Simulation summary

alpha-cristobalite SiO2 (101) surface carrying 4.9 × 10¹⁴ single silanols/cm², band of the O-H stretch of OH bonded to Hf (the higher in wavenumber of 2 such; one mode per cell) at the reacting site after the step Hf-O-H* + Ti(OMe)4 → Hf-O-Ti(OMe)3* + MeOH (earlier: HfCl4 binds at O-H and loses Cl as HCl, then H2O replaces the grafted group's Cl with OH, releasing HCl (three times)), supercell cross-section 1.6 nm²
functional: PBEsol
remark: the product may have lower forms
mean length of the bonds involved in the stretch: 0.967 Å

β-Si3N4(0001) with 6.0 NH2 and 6.0 NH per nm², band of the N-H stretch of weakly hydrogen-bonded NH bonded to two Si (2 modes per cell) at the reacting site before the step Ru(chd)(CO)3 → Ru(chd)(CO)2* + CO (chd = 1,3-cyclohexadiene), 1.5 nm² cell
functional: PBEsol
mean length of the bonds involved in the stretch: 1.040 Å

clean Mo(110), band of the antisymmetric C-H stretch of CH3 bonded to In (2 modes per cell) at the reacting site after the step InMe3 → InMe2* + Me*, supercell cross-section 1.1 nm²
functional: r²SCAN+rVV10
remark: the product may have lower forms
mean length of the bonds involved in the stretch: 1.091 Å
longitudinal interatomic force constant (Cartesian IFC) of the bond: 31.0 eV/Å²

H–Si(111) (one Si–H bond per surface Si), band of the symmetric Si-C stretch of CH3 bonded to Si (mixed with the bend of SiH bonded to three Si; one mode per cell) at the reacting site after the step Si-H* + SiMe3(NMe2) → Si-SiMe3* + HNMe2, supercell cross-section 1.2 nm²
functional: rev-vdW-DF2
remark: the product may have lower forms
mean length of the bonds involved in the stretch: 1.884 Å

hydroxylated monoclinic HfO2(001), with 7.6 bridging OH per nm², band of the Mo-O stretch of O bonded to Mo (one mode per cell) at the reacting site before the step O-H* + O-MoO2Cl* → (O)2MoO2* + HCl (earlier: MoO2Cl2 binds at O-H and loses Cl as HCl), 1.1 nm² cell
functional: rev-vdW-DF2
mean length of the bonds involved in the stretch: 1.702 Å

clean α-Al2O3(0001) surface, band of the Mo-O stretch of O bonded to two Al and Mo (mixed with the skeletal bend at Al bonded to six O; one mode per cell) at the reacting site after the step MoF6 → MoF5* + F*, supercell cross-section 1.4 nm²
functional: rev-vdW-DF2
remark: the product may have lower forms
mean length of the bonds involved in the stretch: 1.819 Å

clean Ru(0001), band of the C-H stretch of CH bonded to two C and O (one mode per cell) at the reacting site after the step AlMe2(OiPr) → AlMe(OiPr)* + Me*, supercell cross-section 1.0 nm²
functional: rev-vdW-DF2
remark: the product may have lower forms
mean length of the bonds involved in the stretch: 1.115 Å

bare Rh(111), band of the Mo-O stretch of O bonded to Mo and Rh (one mode per cell) at the reacting site after the step MoO2Cl* → MoO2* + Cl* (earlier: MoO2Cl2 dissociates at its bond to Cl), 1.0 nm² cell
functional: PBEsol
remark: the product may have lower forms
mean length of the bonds involved in the stretch: 1.790 Å

amorphous InGaZnO4 surface carrying 6.9 × 10¹⁴ OH/cm², band of the antisymmetric Ga-O stretch of O bonded to three Ga and Zn (mixed with the Zn-O stretch of O bonded to three Ga and Zn; one mode per cell) at the reacting site before the step O-GaMe2* + H2O → O-GaMe(OH)* + CH4 (earlier: GaMe3 binds at O-H and loses Me as CH4), supercell cross-section 1.2 nm²
functional: PBEsol
remark: one small patch, and a learned potential made the glass
mean length of the bonds involved in the stretch: 2.019 Å